At the RPBE on r2SCAN geometries level, dissolved Li in titanium(IV) carbide (space group Fm-3m) (rich limits from the elemental reference phases or the onset of spontaneous vacancy formation, neglecting secondary compound phases) (remark: the same calculation in r2SCAN missed its lab check; this route is in doubt) shows an equilibrium Ea for Ti-vacancy-assisted diffusion from the ground-state site, Ti-rich of 7.68 eV and an equilibrium activation energy Q for diffusion via Ti vacancies in the C-rich limit, measured from its lowest-energy site of 6.89 eV.
At the PBEsol ΔSCF on HSE06 geometries level, a P atom (bonded to 1 P at 2.36 Å and 3 In at 2.46 to 2.57 Å; bonded to the added P; 2.2 Å into the InP from the interface) at P on In's site (charge 0; 0.4 Å into the InP from the interface) in a stack of Al2O3 on In-terminated InP(001) (remark: atoms' shifts narrowly missed their lab check; one small model of the interface; this charge may be bound only by the small cell) shows a ΔBE (P 2p, same atom, with defect minus without) of 0.08 eV, a P 2p core-level shift in the initial-state approximation, with respect to the same atom in the absence of the defect of 0.03 eV and a final-state relaxation contribution to the P 2p BE shift vs. the same atom with no defect of 0.05 eV.
According to LDA, In/Y co-doped zinc-blende AlN (16.7% In and 16.7% Y, as fractions of cation sites) (relaxed lattice parameters and positions (zero stress), one Al32In8Y8N48 SQS, no configurational averaging) (remark: not checked against measurements) has an a of 4.574 Å.
At the rev-vdW-DF2//r2SCAN+rVV10 level, the reaction Ga(SCH3)3* + 3 H* (on O) → Ga vacancy holding 3 H + Ga(SCH3)3(g) at a top Ga atom (originally bonded to 3 O) on pristine β-Ga2O3(010) (lateral cell area of 1.37 nm²) (remark: not checked against measurements; a state may be metastable; the surface is metastable, as it has a lower form) shows an energy cost of releasing the etch product from the surface into the gas phase of 3.62 eV.
At the r2SCAN level, an O atom (bonded to 1 In and 2 Ga at 1.90 to 2.09 Å) in In-Ga-O in the amorphous phase (In:Ga at. ratio 1:2) (defect-free, melt-quenched sample 4) (remark: such values missed their lab check; a learned potential made the glass) shows a ¹⁷O NMR quadrupolar coupling parameter C_Q of 5.17 MHz and a η (EFG) of 0.41.
According to r2SCAN on r2SCAN+rVV10 geometries, a C atom (in C2H6In; bonded to 3 H and In; one of 2 alike) of the adsorbed product of the step O-H* + InMe3 → O-InMe2* + CH4 on OH/H-terminated GaAs(110) (one OH on each top-layer Ga, one H on each top-layer As) (adsorbate coverage of 0.74 per nm²) (remark: the surface is metastable, as it has a lower form; the product may have lower forms) has a ground-state Bader charge of C of -0.41 e, a net Bader charge of the core-ionized carbon atom, core-hole charge included of -1.19 e and a screening electrons gained by the adsorbate with the core hole (Bader count, which overstates charge transfer) of 0.15.
At the LAK on r2SCAN geometries level, the P-4m2 phase of GaAlAs2 with tellurium substituted for 1.56% of its arsenic atoms (3.4×10²⁰ dopants per cm³) (ordered alloy, periodically repeated neutral dopants, lattice constants fixed at the undoped r2SCAN values, no SOC) (remark: not checked against measurements) shows a band velocity renormalization v/v_undoped at the Fermi surface (corrected for Brillouin-zone folding) of 1, an unfolded-band spectral weight at kF of 98 %, a Te band character at EF of 1.8 % and a replaced-atom character of the undoped band at the Fermi surface of 0.6 %.
According to r2SCAN+rVV10, wurtzite GaN with Zn on 8.33% of the cation sites and Zr on 8.33% of the cation sites ((0001) film at +2% biaxial strain, one quasi-random Ga40Zn4Zr4N48 cell) (remark: not checked against measurements) has an electromechanical coupling coefficient k_t² of 5.8 %.
At the harmonic transition-state theory on r2SCAN+rVV10//rev-vdW-DF2 level, the reaction cod* → cyclo[CCH2CH2CHCHCH2CH2CH]* + H* on Al/Cu-terminated θ-CuAl2(101) (cod: 1,5-cyclooctadiene) (remark: the same calculation in rev-vdW-DF2 missed its lab check on barriers) shows a 200 °C forward rate constant, log10(k/s⁻¹) of 3.7, a 300 °C forward rate constant, log10(k/s⁻¹) of 5.1, a 400 °C forward rate constant, log10(k/s⁻¹) of 6.1, a log10 of the reverse rate coefficient in s⁻¹ per surface site at 300 °C, for unit coverages of the reacting species of 1.5 and a log10 of the reactive sticking probability at 300 °C of -5.5.
At the HSE06 on r2SCAN geometries level, an O atom (bonded to 4 Zn; 2.79 Å from the defect) at an O vacancy holding one H (charge +1; as H on metal; the missing O was bonded to 2 In and 2 Zn; nearest metals In at 1.8 Å, In at 2.1 Å, Zn at 2.4 Å, Zn at 2.7 Å and Zn at 2.9 Å) in amorphous In-Ga-Zn oxide (In:Ga:Zn = 5:1:6) (remark: such values missed their lab check; a learned potential made the glass; includes a lasting rearrangement of the glass) shows a ¹⁷O NMR quadrupolar coupling parameter C_Q of 1.85 MHz.
According to rev-vdW-DF2, SiF4(ads) → SiF3(ads) + F(ads) on Si-terminated PtSi(011), axes b < a < c, at an Si precoverage of 10.1 nm⁻² (simulation cell of 1.58 nm² in the surface plane) (remark: this method missed its lab check on clean surfaces' barriers) has a reaction barrier measured from the adsorbed reactant of 0.80 eV, a reverse activation barrier from the separately adsorbed products of 1.50 eV and a TS energy vs. gas-phase reactant of 0.56 eV.
According to r2SCAN, an In atom (neighbours O at 2.09, 2.10, 2.12, 2.17 and 2.24 Å; nearest metal Zn at 3.07 Å; 3.22 Å from the defect) at an O vacancy with one H 2.8 Å away (charge 0; as H on metal; the missing O was bonded to 2 In, 1 Ga and 1 Zn; the metals nearest to the vacant site are In at 1.2 Å, Zn at 1.9 Å, Ga at 2.5 Å, In at 3.2 Å and Zn at 3.4 Å) in amorphous phase of In-Ga-Zn-O with 1:3:6 cation stoichiometry (remark: a learned potential made the glass; it may ionize in a larger cell; this form is never the stable one in HSE06) has an integrated s spin density within the atom's PAW sphere of 0.002 electrons, a p component of the local spin magnetization in the PAW sphere of 0.000 electrons and an on-site d spin population (PAW sphere) of 0.000 electrons.
According to DD-PBE0 on HSE06 geometries, a Li–Au defect pair (Li_i–Au_Si) in elemental silicon (charge +1, spin 3/2, about C3v symmetry, nucleus: Si with 4 Si at 2.36 Å, 5.96 Å from the atom with the most spin, mean of 6 alike) (remark: the ground state is unsure) has an atomic spin population (Voronoi partitioning) of 0.033 electrons.
At the HSE06-D3(BJ)//r2SCAN+rVV10 level, the etch step F(g) → F (on the site's own Si), with the surface's Si-Si parted (the first reaction of F• near the Si-Ge dimer bond of (*GeF)(*Si)2SiF) on Si0.5Ge0.5(100)-(2×1) slab with every dimer atom bonded to a single F (r(Si–F) 1.59 Å, r(Si–Si) 2.35 and 2.36 Å, r(Si–Ge) 2.47 Å in the initial state, 1.22 nm² cell) (remark: not checked against measurements; its electronic state is in doubt; one random arrangement of the alloy) shows a reaction energy referenced to the separated reactants of -3.38 eV.
At the PBEsol level, a (110) superlattice composed of the perovskites BaTiO3 and BaSnO3 (3 and 1 cation planes in turn, stress-free, space group Pmm2, pseudocubic axes a ≤ b, single domain at 0 K and fixed strain) (remark: the same calculation in r2SCAN+rVV10 missed its lab check; the cell is polar, so this may be a frozen ferroelectric's response) shows a static relative permittivity εr (lowest principal value) of 23.8, a middle eigenvalue of the static dielectric tensor of 72.7 and a largest eigenvalue of the static dielectric tensor of 176.
According to HSE06 ΔSCF on r2SCAN+rVV10 geometries, an F atom (bonded to C; F-C 1.30 Å; one of 2 alike) of intact adsorbed hexafluorobutadiene on clean (001) face of HfO2 in the monoclinic phase (adsorbate coverage of 0.95 per nm²) (remark: its lab check passed, but had no case like this; the surface is metastable, as it has a lower form; at best metastable, as a reacted form is lower; a bond of the surface opens) has a F 1s binding energy (referenced to the vacuum level of the adsorbate-free surface, calibrated to one measured line) of 694.07 eV.